{"formula": "SrCaZnTe3", "sg": "#63", "xc": "r2SCAN+D3(BJ)", "volume [Å³ per atom]": 31.2}
{"formula": "Y2SeS", "sg": "#160", "xc": "PBEsol", "volume [Å³ per atom]": 21.9}